First-principles data

Q: What does r2SCAN+rVV10//rev-vdW-DF2 give for the cyclo[C(CH2CH3)CH2CH2CH2CH2CH] surface species on molybdenum (321) (remark: the same calculation in rev-vdW-DF2 missed its lab check)?
A: The adsorption energy (negative if bound) is -2.28 eV and the formation energy (against CH4(g) and H2(g)) is 4.91 eV.

Q: What does DFT (LDA) give for Zn and Ta co-doped wurtzite AlN (8.33% and 4.17% of cation sites, respectively) (stress-free, Al42Zn4Ta2N48 SQS supercell, one configuration, monodomain) (remark: not checked against measurements)?
A: The piezoelectric constant e33 is 1.74 C/m², the piezoelectric constant e31 is -0.64 C/m², the piezoelectric constant e15 is -0.35 C/m² and the piezoelectric constant e31,f of a clamped film is -1.26 C/m².